Computed values

La5In2As in I4/mcm, Ge substituting for As, 1 in 4
functional: PBEsol
electronic DOS in a window of about ±0.4 eV centered on the Fermi energy: 0.966 states/eV per atom

La$_{2}$CoSiGe in Cm
functional: BEEF-vdW
electronic DOS in a window of about ±0.4 eV centered on the Fermi energy: 0.842 states/eV per atom

CsCl-type TiCo, Ag substituting for Ti, with 12.5% silver
functional: PBEsol
electronic DOS in a window of about ±0.4 eV centered on the Fermi energy: 0.956 states/eV per atom
spin polarisation in the vicinity of the Fermi level: 10.76 %
net magnetic moment of the simulation cell (spin only): 3.391 μB
maximum spin magnetic moment on a single atom: 0.501 μB

RuFeIrSi in F$\bar{4}$3m
functional: TM
electronic DOS in a window of about ±0.4 eV centered on the Fermi energy: 0.683 states/eV per atom
spin polarisation in the vicinity of the Fermi level: -58.16 %
maximum spin magnetic moment on a single atom: 3.076 μB

MnAl2 in Fddd, Si substituting for Al, 25% Si
functional: HISS
remark: doubtful: the cells may differ in a second way, such as a distortion that only some of them made, so their differences needn't come from the stated change
electronic DOS in a window of about ±0.4 eV centered on the Fermi energy: 0.386 states/eV per atom
spin polarisation in the vicinity of the Fermi level: -24.22 %
net magnetic moment of the simulation cell (spin only): 7.426 μB
maximum spin magnetic moment on a single atom: 4.141 μB

FeNiGa$_{2}$ in P4/mmm, Zn substituting for Ga, substitution level 1/16
functional: r2SCAN+rVV10
electronic DOS in a window of about ±0.4 eV centered on the Fermi energy: 0.434 states/eV per atom

MgCu$_{3}$Zn$_{9}$ in P$\bar{1}$, neutral Zn vacancy (12-fold site), 26-atom host supercell
functional: N12
electronic DOS in a window of about ±0.4 eV centered on the Fermi energy: 0.242 states/eV per atom

Ti$_{3}$VTe$_{8}$ in R$\bar{3}$m, neutral N interstitial, 24-atom host supercell
functional: r2SCAN+D3(BJ)
electronic DOS in a window of about ±0.4 eV centered on the Fermi energy: 0.429 states/eV per atom
spin polarisation in the vicinity of the Fermi level: 30.17 %
net magnetic moment of the simulation cell (spin only): 2.558 μB
maximum spin magnetic moment on a single atom: 1.800 μB

MoP (molybdenum phosphide) in P3m1, Ge substituting for Mo, substitution level 1/18
functional: PBEsol
electronic DOS in a window of about ±0.4 eV centered on the Fermi energy: 0.423 states/eV per atom

Ag$_{2}$Ga in P2/m
functional: r²SCAN
electronic DOS in a window of about ±0.4 eV centered on the Fermi energy: 0.297 states/eV per atom

TiTa$_{2}$C$_{2}$ in C2/c
functional: HSE06
electronic DOS in a window of about ±0.4 eV centered on the Fermi energy: 0.402 states/eV per atom

Mg$_{4}$RhPd$_{2}$Ag in R$\bar{3}$m, neutral Pd vacancy, 32-atom host supercell
functional: LDA
electronic DOS in a window of about ±0.4 eV centered on the Fermi energy: 0.400 states/eV per atom